First-principles data

formula, space group, case, theory, remark, result
the aqueous half-reaction [MoO3(OH)]⁻ + 2 H2O + e⁻ ⇌ [MoO(OH)5]²⁻, -, -, r²SCAN-D4/SMD//B3LYP-D4 with 12 explicit outer waters, the method's mean absolute error on like measurements is 0.30 V, standard reduction potential vs SHE -1.18 V
TaN (tantalum nitride), No. 187, "aluminum diffusion via vacancies, replacing tantalum, with a tantalum-site vacancy as its partner", optB86b-vdW on r²SCAN geometries, not checked against measurements; a structure wasn't relaxed in its final electronic state, solute-vacancy binding energy (positive if they attract) 0.54 eV
Ru at the coincidence interface of Mo(110) with Ti-terminated TiN(111), -, "one solute atom per 0.98 nm², matched at 14:13 surface cells, rotated by 0.8°, TiN strained by 0.2% and -2.7%", r2SCAN, "not checked against measurements; an idealized interface, with no sites tried inside the TiN", segregation energy from a substitutional site in bulk Mo (negative if bound) (most stable site) -0.63 eV
"O-covered Pt(111) at a coverage of 15.0 O atoms/nm², starting from the clean surface", -, "reaction O(g) → O(surface), 0.80 nm² surface cell", r²SCAN+rVV10, "this method missed its lab check; a rebuilt layer, which a real surface needn't reach; r2SCAN+rVV10's magnetism here may be an artefact", mean reaction energy (from zero up to this coverage) -3.74 eV